## Ga8InMg3 (space group #156)
DFT-r2SCAN results
Drude plasma frequency: 6.87 eV
Fermi-surface rms average of vF: 9.76 ×10⁵ m/s
ρ0λ product: 10.7 ×10⁻¹⁶ Ω m²
min. plasma freq.: 4.76 eV
largest principal value of ωp: 7.71 eV
ρλ along the most favorable axis: 8.75 ×10⁻¹⁶ Ω m²

## MgCuAu2 (space group Fm-3m)
DFT-r2SCAN results
Re(ε) at 633 nm: -14
imaginary part of the dielectric constant at a wavelength of 633 nm: 6.5

## D023 Ag3Mg (space group #139)
DFT-r2SCAN results
interband contribution to ε2 at 0.5 eV: 131
interband contribution to ε2 at 0.75 eV: 56
interband contribution to ε2 at 1 eV: 17
interband contribution to ε2 at 1.25 eV: 7.1
interband contribution to ε2 at 1.5 eV: 3.6
interband contribution to ε2 at 2 eV: 1.3

## MoV2Hf (space group #71)
DFT-r2SCAN results
single-crystal elastic constant C11: 206 GPa
single-crystal elastic constant C12: 68.5 GPa
single-crystal elastic constant C13: 88.3 GPa
single-crystal elastic constant C22: 221 GPa
single-crystal elastic constant C23: 92.9 GPa
single-crystal elastic constant C33: 223 GPa

## UGdBa2O6 (space group #225)
DFT-HSE06 results
max. abs. magnetic moment per Gd atom (within atomic spheres): 6.84 Bohr magnetons
max. abs. magnetic moment per U atom (within atomic spheres): 0.87 Bohr magnetons

## Pt5BaSi3 (space group #63)
DFT-r2SCAN results
N(EF): 0.35 per eV per atom

## Ga2Ta5Si (space group #140)
DFT-r2SCAN results
Bader volume averaged over Ta sites: 16.2 Å^3
Bader volume averaged over Ga sites: 15.7 Å^3
Bader volume averaged over Si sites: 18.5 Å^3

## C10H11ClO4S (space group P21)
r2SCAN + spin-orbit coupling results
spin-splitting energy ΔE (VB): 1 meV
spin splitting of the conduction band: 0.00 meV